We ran PET-OMAD-S (machine-learned potential) on rhombohedral YGa₃O₆ [No. 146] and found that its shear modulus (VRH average) is 70.04 GPa, its Young's modulus (Voigt–Reuss–Hill average) is 185.0 GPa, its highest Gamma-point phonon wavenumber of the calculated cell is 649.9 cm⁻¹, its enthalpy of mixing ΔH_mix from the R3̄c end members Ga₂O₃ and Y₂O₃ is 41.60 meV/atom, its ν (Hill average) is 0.321 and its longitudinal sound velocity vl (polycrystalline) is 6.576 km s⁻¹.
We ran SevenNet-0 (machine-learned potential) on monoclinic Al₂Si₂SO₅ [No. 8] and found that its shear modulus (VRH average) is 47.43 GPa, its Young's modulus (Voigt–Reuss–Hill average) is 122.6 GPa, its highest Gamma-point phonon wavenumber of the calculated cell is 774.3 cm⁻¹, its enthalpy of mixing ΔH_mix from the P3̄1m end members AlSiO₃ and AlSiS₃ is 77.26 meV/atom, its ν (Hill average) is 0.292 and its longitudinal sound velocity vl (polycrystalline) is 7.312 km s⁻¹.
When Ag2LiGaF6 [Fm-3m] is calculated with SevenNet-0 (machine-learned potential), the shear modulus (VRH average) is 22.36 GPa, the Young's modulus (Voigt–Reuss–Hill average) is 59.60 GPa, the elastic modulus C11 is 81.10 GPa, the elastic modulus C12 is 48.64 GPa, the elastic modulus C44 is 27.70 GPa and the ν (Hill average) is 0.333.
We ran DFT (PBEsol) on Rb2KTlI4 [P2/m] and found that its shear modulus (VRH average) is 5.81 GPa, its Young's modulus (Voigt–Reuss–Hill average) is 15.17 GPa, its ν (Hill average) is 0.305, its longitudinal sound velocity vl (polycrystalline) is 2.208 km s⁻¹ and its shear sound speed (polycrystalline) is 1.171 km s⁻¹.
When tetragonal KRbS [No. 131] is calculated with PET-OMAD-S (machine-learned potential), the shear modulus (VRH average) is 8.51 GPa, the Young's modulus (Voigt–Reuss–Hill average) is 22.22 GPa, the elastic modulus C11 is 30.27 GPa, the elastic modulus C12 is 15.07 GPa, the elastic modulus C13 is 11.88 GPa and the elastic modulus C33 is 33.62 GPa.
We ran PET-MAD-S 1.6 (machine-learned potential) on Y4NS3 [I4/mmm] and found that its shear modulus (VRH average) is 55.91 GPa, its Young's modulus (Voigt–Reuss–Hill average) is 140.5 GPa, its elastic modulus C11 is 233.4 GPa, its elastic modulus C12 is 23.55 GPa, its elastic modulus C13 is 34.57 GPa and its elastic modulus C33 is 212.7 GPa.
We ran DFT (PBEsol) on monoclinic SrCa₃Sn₂O₈ [No. 6] and found that its shear modulus (VRH average) is 62.51 GPa, its Young's modulus (Voigt–Reuss–Hill average) is 160.4 GPa, its highest Gamma-point phonon wavenumber of the calculated cell is 593.7 cm⁻¹, its enthalpy of mixing ΔH_mix from the Pbam end members Ca₂SnO₄ and Sr₂SnO₄ is 6.128 meV/atom, its ν (Hill average) is 0.283 and its longitudinal sound velocity vl (polycrystalline) is 6.368 km s⁻¹.
We ran EAM (force field) on tetragonal Fe₄Ni₅ [No. 139] and found that its shear modulus (VRH average) is 57.50 GPa, its Young's modulus (Voigt–Reuss–Hill average) is 152.2 GPa, its elastic modulus C11 is 264.6 GPa, its elastic modulus C12 is 38.40 GPa, its elastic modulus C13 is 128.0 GPa and its elastic modulus C33 is 177.2 GPa.
We ran PET-OMAD-S (machine-learned potential) on rhombohedral NaLaIn₂Br₆ [No. 146] and found that its shear modulus (VRH average) is 5.95 GPa, its Young's modulus (Voigt–Reuss–Hill average) is 16.14 GPa, its elastic modulus C11 is 28.44 GPa, its elastic modulus C12 is 19.01 GPa, its elastic modulus C13 is 13.75 GPa and its elastic modulus C33 is 21.83 GPa.
When orthorhombic Ta₂FeCoNi₄ [No. 65] is calculated with PET-OMat-S (machine-learned potential), the shear modulus (VRH average) is 92.83 GPa, the Young's modulus (Voigt–Reuss–Hill average) is 240.0 GPa, the highest Gamma-point phonon wavenumber of the calculated cell is 254.3 cm⁻¹, the enthalpy of mixing ΔH_mix from the I4/mmm end members TaCoNi₂ and TaFeNi₂ is 4.283 meV/atom, the ν (Hill average) is 0.293 and the longitudinal sound velocity vl (polycrystalline) is 5.146 km s⁻¹.
When monoclinic Zn₃BiI₃ [No. 6] is calculated with DFT (PBEsol), the shear modulus (VRH average) is 9.28 GPa, the Young's modulus (Voigt–Reuss–Hill average) is 23.67 GPa, the ν (Hill average) is 0.275, the longitudinal sound velocity vl (polycrystalline) is 2.355 km s⁻¹ and the shear sound speed (polycrystalline) is 1.311 km s⁻¹.
We ran PET-OMat-S (machine-learned potential) on CuHg2GaTe3S [P1] and found that its shear modulus (VRH average) is 18.29 GPa, its Young's modulus (Voigt–Reuss–Hill average) is 48.03 GPa, its highest Gamma-point phonon wavenumber of the calculated cell is 289.4 cm⁻¹, its enthalpy of mixing ΔH_mix from the I4̄ end members CuHg₂GaTe₄ and CuHg₂GaS₄ is 14.25 meV/atom, its ν (Hill average) is 0.313 and its longitudinal sound velocity vl (polycrystalline) is 3.179 km s⁻¹.
When cubic BaMgIn₂ [No. 225] is calculated with DFT (LDA), the shear modulus (VRH average) is 4.55 GPa, the Young's modulus (Voigt–Reuss–Hill average) is 13.15 GPa, the elastic modulus C11 is 59.82 GPa, the elastic modulus C12 is 29.34 GPa, the elastic modulus C44 is 1.39 GPa and the ν (Hill average) is 0.445.
We ran PET-MAD-S 1.6 (machine-learned potential) on orthorhombic Ca₂Ru₄Ge₂AsP [No. 38] and found that its shear modulus (VRH average) is 58.53 GPa, its Young's modulus (Voigt–Reuss–Hill average) is 146.5 GPa, its highest Gamma-point phonon wavenumber of the calculated cell is 370.1 cm⁻¹, its enthalpy of mixing ΔH_mix from the I4mm end members CaRu₂GeAs and CaRu₂GeP is 0.714 meV/atom, its ν (Hill average) is 0.251 and its longitudinal sound velocity vl (polycrystalline) is 5.027 km s⁻¹.
When monoclinic Tl₂Ti₂O₇ [No. 12] is calculated with SevenNet-0 (machine-learned potential), the shear modulus (VRH average) is 24.53 GPa, the Young's modulus (Voigt–Reuss–Hill average) is 67.53 GPa, the highest Gamma-point phonon wavenumber of the calculated cell is 767.1 cm⁻¹, the ν (Hill average) is 0.377, the longitudinal sound velocity vl (polycrystalline) is 4.481 km s⁻¹ and the shear sound speed (polycrystalline) is 1.993 km s⁻¹.
We ran PET-OMAD-S (machine-learned potential) on hexagonal MgCu₃B [No. 194] and found that its shear modulus (VRH average) is 58.01 GPa, its Young's modulus (Voigt–Reuss–Hill average) is 150.8 GPa, its elastic modulus C11 is 191.3 GPa, its elastic modulus C12 is 100.8 GPa, its elastic modulus C13 is 84.46 GPa and its elastic modulus C33 is 211.0 GPa.
We ran SevenNet-l3i5 (machine-learned potential) on orthorhombic NbZrTi₂N₄ [No. 25] and found that its shear modulus (VRH average) is 129.6 GPa, its Young's modulus (Voigt–Reuss–Hill average) is 339.9 GPa, its ν (Hill average) is 0.312, its longitudinal sound velocity vl (polycrystalline) is 8.464 km s⁻¹, its shear sound speed (polycrystalline) is 4.426 km s⁻¹ and its ΘD (elastic) is 672.3 K.
We ran SevenNet-0 (machine-learned potential) on tetragonal HfZrMoPd [No. 99] (remark: doubtful: it relaxed to a cell whose proportions differ from the given one's by over 8%) and found that its shear modulus (VRH average) is 22.56 GPa, its Young's modulus (Voigt–Reuss–Hill average) is 64.73 GPa, its elastic modulus C11 is 199.4 GPa, its elastic modulus C12 is 148.4 GPa, its elastic modulus C13 is 151.7 GPa and its elastic modulus C33 is 187.4 GPa.
When tetragonal HgZnSe₂ [No. 115] is calculated with Stillinger-Weber (force field), the shear modulus (VRH average) is 22.06 GPa, the Young's modulus (Voigt–Reuss–Hill average) is 58.72 GPa, the elastic modulus C11 is 97.59 GPa, the elastic modulus C12 is 35.95 GPa, the elastic modulus C13 is 44.11 GPa and the elastic modulus C33 is 79.34 GPa.
When orthorhombic Cu₂SiS₂Se [No. 44] is calculated with DFT (PBEsol), the shear modulus (VRH average) is 35.18 GPa, the Young's modulus (Voigt–Reuss–Hill average) is 92.97 GPa, the ν (Hill average) is 0.321, the longitudinal sound velocity vl (polycrystalline) is 5.425 km s⁻¹ and the shear sound speed (polycrystalline) is 2.784 km s⁻¹.
When half-Heusler TiIrSb is calculated with PET-OMAD-S+D3(BJ) (machine-learned potential), the shear modulus (VRH average) is 41.80 GPa, the Young's modulus (Voigt–Reuss–Hill average) is 114.3 GPa, the elastic modulus C11 is 191.0 GPa, the elastic modulus C12 is 120.6 GPa, the elastic modulus C44 is 46.89 GPa and the ν (Hill average) is 0.368.
We ran PET-OMAD-S+D3(BJ) (machine-learned potential) on monoclinic Cs₃RbPd₂Se₄ [No. 5] and found that its shear modulus (VRH average) is 14.76 GPa, its Young's modulus (Voigt–Reuss–Hill average) is 38.66 GPa, its highest Gamma-point phonon wavenumber of the calculated cell is 240.6 cm⁻¹, its ν (Hill average) is 0.309, its longitudinal sound velocity vl (polycrystalline) is 3.019 km s⁻¹ and its shear sound speed (polycrystalline) is 1.587 km s⁻¹.
When InAl4N5 [I-4m2] is calculated with DFT (PBEsol), the shear modulus (VRH average) is 97.38 GPa, the Young's modulus (Voigt–Reuss–Hill average) is 248.7 GPa, the elastic modulus C11 is 354.0 GPa, the elastic modulus C12 is 55.77 GPa and the elastic modulus C13 is 151.1 GPa.
When rhombohedral Cs₃RhF₆ [No. 148] is calculated with PET-MAD-S 1.6 (machine-learned potential), the shear modulus (VRH average) is 9.11 GPa, the Young's modulus (Voigt–Reuss–Hill average) is 25.16 GPa, the elastic modulus C11 is 47.74 GPa, the elastic modulus C12 is 31.69 GPa, the elastic modulus C13 is 27.25 GPa and the elastic modulus C33 is 47.79 GPa.